Calculated properties

When an O atom (bonded to 2 In and 1 Ga; 2.54 Å from the defect) at an O vacancy holding one H (charge +1; as H on metal; the missing O was bonded to 3 In and 1 Zn; nearest metals In at 2.1 Å, In at 2.1 Å, In at 2.5 Å, Zn at 2.7 Å and Ga at 3.1 Å) in amorphous InGaZnO4 (cooled at 3 K/ps) is calculated with LAK on r2SCAN geometries (remark: such values missed their lab check; a learned potential made the glass), the quadrupole coupling C_Q of ¹⁷O is 5.10 MHz.